First-principles data

harmonic transition-state theory on rev-vdW-DF2 gives the reaction Al(EtCp)Cl2* → AlCl2* + (EtCp)* on Al/Ru-terminated RuAl(110) (remark: this method missed its lab check on barriers) a log10 of the backward rate constant in s⁻¹ (300 °C, per site at unit coverages) of 9.7 and a log10 of the reaction probability per collision from the gas (300 °C) of 0.0. harmonic transition-state theory on rev-vdW-DF2 gives N2H4* + F* → NH2NH* + HF* over Rh(111) at an F precoverage of 9.9 per nm² (slab cell with a surface area of 1.01 nm²) (remark: this method missed its lab check on clean surfaces' barriers; an adsorbed state may be short-lived) a log10 of the backward rate constant in s⁻¹ (300 °C, per site at unit coverages) of 6.5. harmonic transition-state theory on rev-vdW-DF2 gives the reaction SiFI3* → SiI3* + F* on Si-terminated C49-TiSi2(021) (axes a < c < b) (remark: this method missed its lab check on barriers; the surface itself rearranges; an adsorbate has partly split; the path may rise further; only an estimate, as no saddle converged) a log10 of the backward rate constant in s⁻¹ (300 °C, per site at unit coverages) of 3.0. harmonic transition-state theory on RPBE//rev-vdW-DF2 gives the CO* → C* + O* reaction on the mixed cobalt/silicon-terminated CoSi(100) carrying 3.4 CO nm⁻² (slab cell with a surface area of 1.17 nm²) (remark: the surface itself rearranges) a log10 of the backward rate constant in s⁻¹ (300 °C, per site at unit coverages) of 3.7.